Calculated properties

rev-vdW-DF2 gives the WCl$_6$ adsorbate on a tetragonal WSi$_2$(112) slab with Si termination and a pre-existing I adlayer of 4.8 atoms nm⁻² (A = 1.24 nm²) (remark: the layer rearranges into a higher form than its reference, and a lower one may exist) a longest tungsten-chlorine bond length in the adsorbate of 2.33 Å.